In3Na5O4 in Cm by rev-vdW-DF2 → mean distance d_avg of the 2 nearest atoms from the Na site 2.227 angstrom